First-principles data

scandium sesquisulfide [Fddd], -1.6% [001] uniaxial strain
functional: LC-ωPBE
computed direct band gap: 6.599 eV
measured: unstrained Sc2S3 (Fddd): band gap = 2.8 eV